{"formula": "Cd2MnHgTe4", "sg": "Pmm2", "case": "Bi substituting for Mn, 1 in 4", "xc": "DFT-r2SCAN", "cell length a [Å]": 4.698, "b-axis length [Å]": 9.211, "c-axis length [Å]": 6.540, "mean distance between the dopant and its 4 nearest neighbours [Å]": 3.044, "ΔV_atom/V_atom [%]": 3.113}
{"formula": "VAu15Cu16", "sg": "I4/mmm", "xc": "DFT-r2SCAN", "cell length a [Å]": 8.112, "c-axis length [Å]": 14.07}
{"formula": "TiPd4Au3", "sg": "No. 139", "xc": "DFT-r2SCAN", "cell length a [Å]": 4.035, "c-axis length [Å]": 15.57}
{"formula": "HfZrSn", "sg": "P4/nmm", "xc": "DFT-r2SCAN", "cell length a [Å]": 4.147, "c-axis length [Å]": 7.916, "crystal density [g/cm^3]": 9.475, "⟨dNN⟩ [Å]": 2.953, "minimum atomic pair distance r_min [Å]": 2.932}
{"formula": "Mg3Y3CuZn2", "sg": "No. 189", "xc": "DFT-r2SCAN", "cell length a [Å]": 7.476, "c-axis length [Å]": 4.135, "crystal density [g/cm^3]": 4.431, "⟨dNN⟩ [Å]": 2.880, "minimum atomic pair distance r_min [Å]": 2.738}
{"formula": "LaBiO2Br2", "sg": "P4mm", "xc": "HSE06+D3", "cell length a [Å]": 4.003, "c-axis length [Å]": 7.975, "crystal density [g/cm^3]": 7.013, "⟨dNN⟩ [Å]": 2.631, "Br–neighbour distance averaged over the 17 closest atoms [Å]": 3.614}
{"formula": "hafnium trisulfide", "sg": "No. 11", "case": "Ru-on-S substitution (RuS) (site 2 of 3), x_Ru = 16.7%", "xc": "r2SCAN+rVV10", "cell length a [Å]": 4.976, "c-axis length [Å]": 8.671, "ΔV_atom/V_atom [%]": -4.463}
{"formula": "Hf2MoZn2", "sg": "No. 65", "case": "Ti-on-Mo substitution (TiMo), 1 out of 7", "xc": "DFT-r2SCAN", "cell length a [Å]": 3.741, "b-axis length [Å]": 14.30, "c-axis length [Å]": 3.311, "mean distance between the dopant and its 10 nearest neighbours [Å]": 2.972, "ΔV_atom/V_atom [%]": 0.084}